quaternary Heusler MnCoNiSn / WC / atomic volume 13.2 Å^3/atom